Computed values

Task: estimate the DFT-PBEsol result for MgGaScO₄ (space group Imma) (remark: doubtful).
Answer: hole mass (harmonic mean over directions) 1.108 m_e

Task: estimate the DFT-r2SCAN result for crocoite (PbCrO₄).
Answer: net magnetic moment 0.00 μB per atom